Calculated properties

RPBE-D3//r2SCAN+rVV10 gives SiMe3(NEt2) adsorbed on dried amorphous SiO2, with strained, exposed Si and 1.4 free OH per nm² (coverage 0.69 per nm², intact) (remark: the same calculation in r2SCAN+rVV10 missed its lab check; one small patch, and a learned potential made the glass; the surface is metastable, as it has a lower form) an E_ads (negative for stable adsorption) of -1.49 eV.